Simulation summary

vdW-DF2 run on In3Ga2Al2P7 [R3m], neutral In-on-Ga antisite (site 2 of 2), 42-atom cell, from the pure elements (remark: doubtful: it includes the strain energy of another functional's geometry) finished: energy of formation = 0.7 eV
BEEF-vdW run on P1 Ru1 Sb1 [Pmn21, No. 31], neutral Sb vacancy defect (v_Sb), pure-element reservoirs, 24-atom supercell finished: energy of formation = 1.9 eV
DFT-r2SCAN run on V2FeNiSn2 [I-42d], neutral Sn-on-V antisite, 24-atom cell, from the pure elements (remark: doubtful: it includes the strain energy of another functional's geometry) finished: energy of formation = 1.1 eV
r2SCAN+SOC run on Ge1 In1 Na1 [F-43m, No. 216], neutral In vacancy defect (v_In), pure-element reservoirs, 24-atom supercell finished: energy of formation = 2.4 eV
DFT-PBEsol run on In3Al4P2As5 [Cm], neutral P-on-As antisite (site 4 of 5), 42-atom cell, from the pure elements finished: energy of formation = -0.2 eV
MS-PBEl run on Ti2Ir [I4/mmm], neutral Ti vacancy, 27-atom cell, Ir-rich (remark: doubtful: it includes the strain energy of another functional's geometry) finished: energy of formation = 2.9 eV
r2SCAN+rVV10 run on Bi1 Hf2 Na1 O6 [R3, No. 146], neutral H in an interstitial position (H_i), pure-element reservoirs, 40-atom supercell finished: energy of formation = 1.5 eV
DFT-HSE06 run on C2 N5 V2 Zr5 [P1, No. 1], neutral N vacancy defect (Va_N) (site 3 of 5), pure-element reservoirs, 28-atom supercell (remark: doubtful: it includes the strain energy of another functional's geometry) finished: energy of formation = 3.2 eV
r2SCAN+D3(BJ)-ATM run on Ag1 Se1 Te1 Y1 [Cmm2, No. 35], neutral Y vacancy defect (v_Y) (next to 4 Se and 2 Te), pure-element reservoirs, 32-atom supercell finished: energy of formation = 7.1 eV
DFT-r2SCAN run on Co1 Si1 Y1 [P4/nmm, No. 129], neutral Y vacancy defect (v_Y), pure-element reservoirs, 24-atom supercell finished: energy of formation = 3.4 eV
DFT (LDA) run on Ge1 La1 N1 Ni1 [P4/nmm, No. 129], neutral Ni on the Ge site (Ni_Ge), pure-element reservoirs, 32-atom supercell (remark: doubtful: it includes the strain energy of another functional's geometry) finished: energy of formation = 1.6 eV
mBEEF run on ordered Hf1.5Zr0.5N [C2/m, No. 12], neutral H in an interstitial position (H_i), pure-element reservoirs, 36-atom supercell (remark: doubtful: it includes the strain energy of another functional's geometry) finished: energy of formation = -1.1 eV
AM05 run on C1 In2 O1 Y6 [Fm-3m, No. 225], neutral native In interstitial (In_i), pure-element reservoirs, 30-atom supercell (remark: doubtful: it includes the strain energy of another functional's geometry) finished: energy of formation = 3.2 eV
MS-B86bl run on Al3 Sc4 Ti1 [P4/mmm, No. 123], neutral Ti on the Al site (Ti_Al) (site 1 of 3), pure-element reservoirs, 32-atom supercell (remark: doubtful: it includes the strain energy of another functional's geometry) finished: energy of formation = 1.9 eV
DFT-PBEsol run on C3 Ge7 Si2 [Cm, No. 8], neutral C vacancy defect (v_C) (site 2 of 3), pure-element reservoirs, 36-atom supercell finished: energy of formation = 0.5 eV
PET-OMat-S (machine-learned potential) run on BaMgGe [P213], neutral Ba vacancy, 24-atom cell, from the pure elements finished: energy of formation = 2.7 eV
r2SCAN+SOC run on Ge3 Si5 Sn4 [Pm, No. 6], neutral Ge vacancy defect (v_Ge) (site 2 of 3), pure-element reservoirs, 24-atom supercell (remark: doubtful) finished: energy of formation = 2.0 eV
DFT-r2SCAN run on As1 Si1, neutral Si vacancy defect (v_Si) (site 2 of 3) in a sheet, 36-atom cell, As-rich growth conditions finished: energy of formation = 2.1 eV
MS0 run on La2 O1 Sn2 Y2 [I4/mmm, No. 139], neutral native O interstitial (O_i), pure-element reservoirs, 35-atom supercell (remark: doubtful: it includes the strain energy of another functional's geometry) finished: energy of formation = -5.0 eV
DFT-PBEsol run on Mn2Rh9Cu [P4/mmm], neutral Mn-on-Cu antisite, 48-atom cell, from the pure elements finished: energy of formation = -0.8 eV
DFT-r2SCAN run on Hf1 Pt3 Si4 Y2 [P-4m2, No. 115], neutral Y vacancy defect (v_Y), pure-element reservoirs, 30-atom supercell finished: energy of formation = 4.4 eV
DFT-HSE06 run on Au4 Ga3 Y2 Zn1 [P-4m2, No. 115], neutral Au vacancy defect (v_Au) (site 3 of 3), pure-element reservoirs, 30-atom supercell (remark: doubtful: it includes the strain energy of another functional's geometry) finished: energy of formation = 1.3 eV
DFT-r2SCAN run on La3Pt2NiIn3 [P31m], neutral Ni interstitial, 27-atom cell, from the pure elements finished: energy of formation = 1.2 eV
DFT-PBEsol run on Ni3 Sc2 Sn2 [R3m, No. 160], neutral Sc vacancy defect (v_Sc) (13-fold site), pure-element reservoirs, 28-atom supercell finished: energy of formation = 3.4 eV
SevenNet-l3i5 (machine-learned potential) run on Pt3 Ru5 [Cmm2, No. 35], neutral Ru vacancy defect (v_Ru) (next to 4 Pt and 8 Ru), 32-atom cell, Ru-rich growth conditions finished: energy of formation = 1.0 eV
SevenNet-0 (machine-learned potential) run on Al1 Co3 Ga2 [P4/mmm, No. 123], neutral Co on the Al site (Co_Al), pure-element reservoirs, 24-atom supercell finished: energy of formation = 1.7 eV
PET-MAD-S 1.6 (machine-learned potential) run on Ge11 Sn1 [Pmm2, No. 25], neutral Sn on the Ge site (Sn_Ge) (site 5 of 7), 24-atom cell, Ge-rich growth conditions finished: energy of formation = -0.1 eV
DFT-HSE06 run on Al2 Cu1 Pt2 Ti1 [P2/m, No. 10], neutral Ti on the Pt site (Ti_Pt) (13-fold site), pure-element reservoirs, 36-atom supercell (remark: doubtful: it includes the strain energy of another functional's geometry) finished: energy of formation = 1.0 eV
DFT-r2SCAN run on Ca1 La1 Pt4 [F-43m, No. 216], neutral Ca vacancy defect (v_Ca), pure-element reservoirs, 24-atom supercell finished: energy of formation = 1.6 eV
DFT-r2SCAN run on Hf1 Nb2 O8 Ti1 [C2, No. 5], neutral O vacancy defect (v_O) (next to 1 Hf and 2 Nb), pure-element reservoirs, 36-atom supercell finished: energy of formation = 5.9 eV
r2SCAN+rVV10 run on Co1 Fe1 Hf1 Si2 [I-4m2, No. 119], neutral Co on the Fe site (Co_Fe), pure-element reservoirs, 25-atom supercell finished: energy of formation = -0.6 eV
rVV10 run on 2H-NbTe2, neutral Te on the Nb site (Te_Nb), 24-atom cell, Te-rich growth conditions finished: energy of formation = 1.4 eV